Computed values

1. Ag1 As2 Se6 Tl1 Zn2 (space group I222, orthorhombic), temperature: 300: r2SCAN κL along the highest-κ direction at 300 K (r2SCAN, BTE) 0.35 W/(m K), isotropic average of the lattice thermal conductivity tensor at 300 K without isotopic disorder (phonon Boltzmann equation, r2SCAN meta-GGA) 0.32 W/(m K), proportion of heat-carrying phonon scattering due to four-phonon interactions in an r2SCAN BTE calculation at 300 K 20.8 %, phonon mean free path at 50% cumulative lattice thermal conductivity at 300 K (BTE, r2SCAN) 1.5 nm, κL along a at 300 K (BTE, r2SCAN) 0.28 W/(m K), b-axis κl at T = 300 K obtained by solving the BTE with the r²SCAN functional 0.31 W/(m K)
2. Co3AlO6 (space group Pc): r2SCAN κL along the highest-κ direction at 300 K (r2SCAN, BTE) 68.77 W/(m K)
3. 4H-gallium nitride: r2SCAN κL along the highest-κ direction at 300 K (r2SCAN, BTE) 183.52 W/(m K)
4. BeAlSiO3N (space group P63/m): r2SCAN κL along the highest-κ direction at 300 K (r2SCAN, BTE) 97.97 W/(m K)
5. alpha-HgS (space group P3121), temperature: 300: r2SCAN+rVV10 κL along the highest-κ direction at 300 K (r2SCAN, BTE) 1.50 W/(m K), isotropic average of the lattice thermal conductivity tensor at 300 K without isotopic disorder (phonon Boltzmann equation, r2SCAN meta-GGA) 1.16 W/(m K), proportion of heat-carrying phonon scattering due to four-phonon interactions in an r2SCAN BTE calculation at 300 K 22.2 %, phonon mean free path at 50% cumulative lattice thermal conductivity at 300 K (BTE, r2SCAN) 15.1 nm, κL along a at 300 K (BTE, r2SCAN) 0.97 W/(m K), b-axis κl at T = 300 K obtained by solving the BTE with the r²SCAN functional 0.97 W/(m K)
6. Ga2 Hf1 N4 Zn1 (space group I4̄2m, tetragonal), temperature: 300: r2SCAN κL along the highest-κ direction at 300 K (r2SCAN, BTE) 46.37 W/(m K), isotropic average of the lattice thermal conductivity tensor at 300 K without isotopic disorder (phonon Boltzmann equation, r2SCAN meta-GGA) 49.06 W/(m K), proportion of heat-carrying phonon scattering due to four-phonon interactions in an r2SCAN BTE calculation at 300 K 3.8 %, phonon mean free path at 50% cumulative lattice thermal conductivity at 300 K (BTE, r2SCAN) 140.2 nm, κL along a at 300 K (BTE, r2SCAN) 46.37 W/(m K), b-axis κl at T = 300 K obtained by solving the BTE with the r²SCAN functional 46.37 W/(m K)
7. MgNb6O16 (space group P1), temperature: 300: r2SCAN κL along the highest-κ direction at 300 K (r2SCAN, BTE) 3.70 W/(m K), isotropic average of the lattice thermal conductivity tensor at 300 K without isotopic disorder (phonon Boltzmann equation, r2SCAN meta-GGA) 3.48 W/(m K), proportion of heat-carrying phonon scattering due to four-phonon interactions in an r2SCAN BTE calculation at 300 K 7.9 %, phonon mean free path at 50% cumulative lattice thermal conductivity at 300 K (BTE, r2SCAN) 13.0 nm, κL along a at 300 K (BTE, r2SCAN) 3.65 W/(m K), b-axis κl at T = 300 K obtained by solving the BTE with the r²SCAN functional 3.58 W/(m K)
8. CsNa3Ga4Sb16 (space group Pm), temperature: 300: r2SCAN+rVV10 κL along the highest-κ direction at 300 K (r2SCAN, BTE) 0.99 W/(m K), isotropic average of the lattice thermal conductivity tensor at 300 K without isotopic disorder (phonon Boltzmann equation, r2SCAN meta-GGA) 0.52 W/(m K), proportion of heat-carrying phonon scattering due to four-phonon interactions in an r2SCAN BTE calculation at 300 K 26.6 %, phonon mean free path at 50% cumulative lattice thermal conductivity at 300 K (BTE, r2SCAN) 6.9 nm, κL along a at 300 K (BTE, r2SCAN) 0.28 W/(m K), b-axis κl at T = 300 K obtained by solving the BTE with the r²SCAN functional 0.99 W/(m K)
9. Al1 Ru4 Si1 Ta1 Ti1 (space group P4/mmm, tetragonal), temperature: 300: r2SCAN (remark: without scattering by electrons) κL along the highest-κ direction at 300 K (r2SCAN, BTE) 16.84 W/(m K), isotropic average of the lattice thermal conductivity tensor at 300 K without isotopic disorder (phonon Boltzmann equation, r2SCAN meta-GGA) 18.93 W/(m K), κL along a at 300 K (BTE, r2SCAN) 16.75 W/(m K), b-axis κl at T = 300 K obtained by solving the BTE with the r²SCAN functional 16.75 W/(m K), κL along c at 300 K (r2SCAN-BTE) 16.84 W/(m K)
10. Ge1 Se4 Zn2 (space group I4̄2m, tetragonal), temperature: 300: r2SCAN κL along the highest-κ direction at 300 K (r2SCAN, BTE) 9.58 W/(m K), isotropic average of the lattice thermal conductivity tensor at 300 K without isotopic disorder (phonon Boltzmann equation, r2SCAN meta-GGA) 7.15 W/(m K), proportion of heat-carrying phonon scattering due to four-phonon interactions in an r2SCAN BTE calculation at 300 K 9.0 %, phonon mean free path at 50% cumulative lattice thermal conductivity at 300 K (BTE, r2SCAN) 91.3 nm, κL along a at 300 K (BTE, r2SCAN) 5.64 W/(m K), b-axis κl at T = 300 K obtained by solving the BTE with the r²SCAN functional 5.64 W/(m K)
11. normal spinel magnesium gallate, temperature: 300: r2SCAN κL along the highest-κ direction at 300 K (r2SCAN, BTE) 22.47 W/(m K), isotropic average of the lattice thermal conductivity tensor at 300 K without isotopic disorder (phonon Boltzmann equation, r2SCAN meta-GGA) 22.71 W/(m K), proportion of heat-carrying phonon scattering due to four-phonon interactions in an r2SCAN BTE calculation at 300 K 3.1 %, phonon mean free path at 50% cumulative lattice thermal conductivity at 300 K (BTE, r2SCAN) 148.5 nm, κL along a at 300 K (BTE, r2SCAN) 22.47 W/(m K), b-axis κl at T = 300 K obtained by solving the BTE with the r²SCAN functional 22.47 W/(m K); vs experiment: thermal conductivity 16.26 W/(m K) (spinel, single crystal, 298 K)
12. Sn2As3P (space group Pbam): r2SCAN+rVV10 κL along the highest-κ direction at 300 K (r2SCAN, BTE) 17.94 W/(m K)
13. wurtzite aluminum arsenide, temperature: 300: r2SCAN κL along the highest-κ direction at 300 K (r2SCAN, BTE) 86.02 W/(m K), isotropic average of the lattice thermal conductivity tensor at 300 K without isotopic disorder (phonon Boltzmann equation, r2SCAN meta-GGA) 85.52 W/(m K), proportion of heat-carrying phonon scattering due to four-phonon interactions in an r2SCAN BTE calculation at 300 K 19.0 %, phonon mean free path at 50% cumulative lattice thermal conductivity at 300 K (BTE, r2SCAN) 339.0 nm, κL along a at 300 K (BTE, r2SCAN) 86.02 W/(m K), b-axis κl at T = 300 K obtained by solving the BTE with the r²SCAN functional 86.02 W/(m K); vs experiment: AlAs (sphalerite, F-43m): thermal conductivity 84 W/(m K) (300 K)
14. Ge10 Se3 (space group Im3̄, cubic), temperature: 300: r2SCAN+rVV10 κL along the highest-κ direction at 300 K (r2SCAN, BTE) 5.05 W/(m K), isotropic average of the lattice thermal conductivity tensor at 300 K without isotopic disorder (phonon Boltzmann equation, r2SCAN meta-GGA) 5.83 W/(m K), proportion of heat-carrying phonon scattering due to four-phonon interactions in an r2SCAN BTE calculation at 300 K 8.2 %, phonon mean free path at 50% cumulative lattice thermal conductivity at 300 K (BTE, r2SCAN) 183.4 nm, κL along a at 300 K (BTE, r2SCAN) 5.05 W/(m K), b-axis κl at T = 300 K obtained by solving the BTE with the r²SCAN functional 5.05 W/(m K)
15. Bi3 In1 O16 Ta4 (space group P1, triclinic): r2SCAN κL along the highest-κ direction at 300 K (r2SCAN, BTE) 1.87 W/(m K)
16. RbB2AsO6 (space group Pna21), temperature: 300: r2SCAN κL along the highest-κ direction at 300 K (r2SCAN, BTE) 1.89 W/(m K), isotropic average of the lattice thermal conductivity tensor at 300 K without isotopic disorder (phonon Boltzmann equation, r2SCAN meta-GGA) 1.14 W/(m K), proportion of heat-carrying phonon scattering due to four-phonon interactions in an r2SCAN BTE calculation at 300 K 23.0 %, phonon mean free path at 50% cumulative lattice thermal conductivity at 300 K (BTE, r2SCAN) 2.0 nm, κL along a at 300 K (BTE, r2SCAN) 1.09 W/(m K), b-axis κl at T = 300 K obtained by solving the BTE with the r²SCAN functional 0.32 W/(m K)